Simulation summary

[r2SCAN] SrGa2O4 (P21/c): MFP below which phonons contribute 50% of κ_lat at 300 K (r²SCAN, BTE) = 23.7 nm, four-phonon scattering rate of heat-carrying phonons normalized to their total rate at 300 K (Boltzmann equation, r2SCAN functional) = 14.7 %
[r2SCAN] Ba6AgO2 (C2/c): MFP below which phonons contribute 50% of κ_lat at 300 K (r²SCAN, BTE) = 10.3 nm, four-phonon scattering rate of heat-carrying phonons normalized to their total rate at 300 K (Boltzmann equation, r2SCAN functional) = 6.8 %
[r2SCAN] MnTaO4 (P-1): MFP below which phonons contribute 50% of κ_lat at 300 K (r²SCAN, BTE) = 48.8 nm, four-phonon scattering rate of heat-carrying phonons normalized to their total rate at 300 K (Boltzmann equation, r2SCAN functional) = 4.6 %
[r2SCAN] SrLaMnSbO6 (Pc): MFP below which phonons contribute 50% of κ_lat at 300 K (r²SCAN, BTE) = 45.3 nm, four-phonon scattering rate of heat-carrying phonons normalized to their total rate at 300 K (Boltzmann equation, r2SCAN functional) = 5.8 %
[r2SCAN] Pr2C2Te (C2/c): MFP below which phonons contribute 50% of κ_lat at 300 K (r²SCAN, BTE) = 11.9 nm, four-phonon scattering rate of heat-carrying phonons normalized to their total rate at 300 K (Boltzmann equation, r2SCAN functional) = 13.0 %
[r2SCAN] Hf2AlN MAX phase (P63/mmc): MFP below which phonons contribute 50% of κ_lat at 300 K (r²SCAN, BTE) = 77.2 nm, four-phonon scattering rate of heat-carrying phonons normalized to their total rate at 300 K (Boltzmann equation, r2SCAN functional) = 7.0 %
[r2SCAN+rVV10] CrOF (Pmmn): MFP below which phonons contribute 50% of κ_lat at 300 K (r²SCAN, BTE) = 68.4 nm, four-phonon scattering rate of heat-carrying phonons normalized to their total rate at 300 K (Boltzmann equation, r2SCAN functional) = 9.3 %
[r2SCAN+rVV10] FeGa2S4 (P-3m1): MFP below which phonons contribute 50% of κ_lat at 300 K (r²SCAN, BTE) = 45.6 nm, four-phonon scattering rate of heat-carrying phonons normalized to their total rate at 300 K (Boltzmann equation, r2SCAN functional) = 7.0 %
[r2SCAN] V2Si2O7 (P-1): MFP below which phonons contribute 50% of κ_lat at 300 K (r²SCAN, BTE) = 22.8 nm, four-phonon scattering rate of heat-carrying phonons normalized to their total rate at 300 K (Boltzmann equation, r2SCAN functional) = 16.1 %
[r2SCAN] Ca2LaFe2GaO8 (Pm): MFP below which phonons contribute 50% of κ_lat at 300 K (r²SCAN, BTE) = 35.8 nm, four-phonon scattering rate of heat-carrying phonons normalized to their total rate at 300 K (Boltzmann equation, r2SCAN functional) = 6.2 %
[r2SCAN] LiMnFeO4 (Imma): MFP below which phonons contribute 50% of κ_lat at 300 K (r²SCAN, BTE) = 93.1 nm, four-phonon scattering rate of heat-carrying phonons normalized to their total rate at 300 K (Boltzmann equation, r2SCAN functional) = 5.1 %
[r2SCAN+rVV10] Si2Te (Cmcm): MFP below which phonons contribute 50% of κ_lat at 300 K (r²SCAN, BTE) = 36.3 nm, four-phonon scattering rate of heat-carrying phonons normalized to their total rate at 300 K (Boltzmann equation, r2SCAN functional) = 11.7 %
[r2SCAN+rVV10] InGeTe (R-3m): MFP below which phonons contribute 50% of κ_lat at 300 K (r²SCAN, BTE) = 85.8 nm, four-phonon scattering rate of heat-carrying phonons normalized to their total rate at 300 K (Boltzmann equation, r2SCAN functional) = 17.0 %
[r2SCAN+rVV10] SnSb2Te4 (R-3m): MFP below which phonons contribute 50% of κ_lat at 300 K (r²SCAN, BTE) = 7.7 nm, isotope-pure κ_ph at T = 300 K, averaged over directions (BTE, r2SCAN) = 1.19 W/m·K, four-phonon scattering rate of heat-carrying phonons normalized to their total rate at 300 K (Boltzmann equation, r2SCAN functional) = 11.9 %, highest principal lattice thermal conductivity (LTC) at 300 K from an r2SCAN phonon BTE calculation = 1.48 W/m·K
[r2SCAN] Na4Zn3S5 (Pnma): MFP below which phonons contribute 50% of κ_lat at 300 K (r²SCAN, BTE) = 16.5 nm, four-phonon scattering rate of heat-carrying phonons normalized to their total rate at 300 K (Boltzmann equation, r2SCAN functional) = 8.0 %
[r2SCAN+rVV10] Bi3InTe6 (R3m): MFP below which phonons contribute 50% of κ_lat at 300 K (r²SCAN, BTE) = 11.9 nm, isotope-pure κ_ph at T = 300 K, averaged over directions (BTE, r2SCAN) = 0.75 W/m·K, four-phonon scattering rate of heat-carrying phonons normalized to their total rate at 300 K (Boltzmann equation, r2SCAN functional) = 12.0 %, highest principal lattice thermal conductivity (LTC) at 300 K from an r2SCAN phonon BTE calculation = 0.96 W/m·K
[r2SCAN] MgV2O5 (Cmcm): MFP below which phonons contribute 50% of κ_lat at 300 K (r²SCAN, BTE) = 28.8 nm, four-phonon scattering rate of heat-carrying phonons normalized to their total rate at 300 K (Boltzmann equation, r2SCAN functional) = 20.7 %
[r2SCAN+rVV10] Pb2OSe (P21/m): MFP below which phonons contribute 50% of κ_lat at 300 K (r²SCAN, BTE) = 10.4 nm, four-phonon scattering rate of heat-carrying phonons normalized to their total rate at 300 K (Boltzmann equation, r2SCAN functional) = 11.6 %
[r2SCAN] LuBiO2 (R-3m): MFP below which phonons contribute 50% of κ_lat at 300 K (r²SCAN, BTE) = 15.9 nm, four-phonon scattering rate of heat-carrying phonons normalized to their total rate at 300 K (Boltzmann equation, r2SCAN functional) = 12.4 %
[r2SCAN+rVV10] CrSiSe3 (R-3): MFP below which phonons contribute 50% of κ_lat at 300 K (r²SCAN, BTE) = 124.9 nm, four-phonon scattering rate of heat-carrying phonons normalized to their total rate at 300 K (Boltzmann equation, r2SCAN functional) = 4.0 %
[r2SCAN] Gd3SbO7 (Cmcm): MFP below which phonons contribute 50% of κ_lat at 300 K (r²SCAN, BTE) = 4.2 nm, four-phonon scattering rate of heat-carrying phonons normalized to their total rate at 300 K (Boltzmann equation, r2SCAN functional) = 28.0 %
[r2SCAN] CaFe2O4-type BaGd2O4: MFP below which phonons contribute 50% of κ_lat at 300 K (r²SCAN, BTE) = 27.2 nm, four-phonon scattering rate of heat-carrying phonons normalized to their total rate at 300 K (Boltzmann equation, r2SCAN functional) = 6.2 %
[r2SCAN] CuHg2AlTe4 (Pmn21): MFP below which phonons contribute 50% of κ_lat at 300 K (r²SCAN, BTE) = 69.9 nm, isotope-pure κ_ph at T = 300 K, averaged over directions (BTE, r2SCAN) = 1.16 W/m·K, four-phonon scattering rate of heat-carrying phonons normalized to their total rate at 300 K (Boltzmann equation, r2SCAN functional) = 25.0 %
[r2SCAN] CeSc3(BO3)4 (R32): MFP below which phonons contribute 50% of κ_lat at 300 K (r²SCAN, BTE) = 3.6 nm, four-phonon scattering rate of heat-carrying phonons normalized to their total rate at 300 K (Boltzmann equation, r2SCAN functional) = 22.5 %
[r2SCAN] Lu6WO12 (R-3): MFP below which phonons contribute 50% of κ_lat at 300 K (r²SCAN, BTE) = 25.8 nm, four-phonon scattering rate of heat-carrying phonons normalized to their total rate at 300 K (Boltzmann equation, r2SCAN functional) = 20.2 %
[r2SCAN+rVV10] SrAs2P (C2/m): MFP below which phonons contribute 50% of κ_lat at 300 K (r²SCAN, BTE) = 20.6 nm, four-phonon scattering rate of heat-carrying phonons normalized to their total rate at 300 K (Boltzmann equation, r2SCAN functional) = 7.0 %
[r2SCAN] AgV2O6 (P-1): MFP below which phonons contribute 50% of κ_lat at 300 K (r²SCAN, BTE) = 10.0 nm, four-phonon scattering rate of heat-carrying phonons normalized to their total rate at 300 K (Boltzmann equation, r2SCAN functional) = 7.0 %
[r2SCAN] Rb3FeO3 (C2/m): MFP below which phonons contribute 50% of κ_lat at 300 K (r²SCAN, BTE) = 7.1 nm, four-phonon scattering rate of heat-carrying phonons normalized to their total rate at 300 K (Boltzmann equation, r2SCAN functional) = 14.8 %
[r2SCAN] SmMoO4Cl (C2/m): MFP below which phonons contribute 50% of κ_lat at 300 K (r²SCAN, BTE) = 15.4 nm, isotope-pure κ_ph at T = 300 K, averaged over directions (BTE, r2SCAN) = 1.93 W/m·K, four-phonon scattering rate of heat-carrying phonons normalized to their total rate at 300 K (Boltzmann equation, r2SCAN functional) = 23.8 %
[r2SCAN+rVV10] Sc4Te5S (C2/m): MFP below which phonons contribute 50% of κ_lat at 300 K (r²SCAN, BTE) = 26.5 nm, four-phonon scattering rate of heat-carrying phonons normalized to their total rate at 300 K (Boltzmann equation, r2SCAN functional) = 6.7 %
[r2SCAN+rVV10] HgRuO4 (P2/c): MFP below which phonons contribute 50% of κ_lat at 300 K (r²SCAN, BTE) = 12.8 nm, four-phonon scattering rate of heat-carrying phonons normalized to their total rate at 300 K (Boltzmann equation, r2SCAN functional) = 11.0 %
[r2SCAN] hexagonal GdInO3: MFP below which phonons contribute 50% of κ_lat at 300 K (r²SCAN, BTE) = 132.7 nm, four-phonon scattering rate of heat-carrying phonons normalized to their total rate at 300 K (Boltzmann equation, r2SCAN functional) = 4.0 %